Calculated properties

| Formula | Space group | Theory | Remark | Energy of H2S's fragments side by side in RPBE [eV] |
|---|---|---|---|---|
| NdPd2Ge(1 0 1) | Pnma | RPBE | on (101), S next to Nd and Pd, H to Ge | -1.38 |